Computed values

| formula | system | method | remark | binding energy (positive if bound) relative to 2 separate atoms of interstitial H 6.2 Å into the orthorhombic Hf0.5Zr0.5O2 (Fermi level at the VBM of orthorhombic Hf0.5Zr0.5O2) [eV] | binding energy (positive if bound) relative to 2 separate atoms of interstitial H 6.2 Å into the orthorhombic Hf0.5Zr0.5O2 (Fermi level at mid-gap of orthorhombic Hf0.5Zr0.5O2) [eV] |
|---|---|---|---|---|---|
| missing oxygen atom with 2 added hydrogen atoms near the interface of o-Hf0.5Zr0.5O2(100) on a-SiO2 | depth into orthorhombic Hf0.5Zr0.5O2 from interface 1: 1.8 Å | HSE06 | one site in one model; the defect moves or rebonds away from this site; the passivant doesn't stay bonded at the defect; not checked against measurements | 0.19 | 0.19 |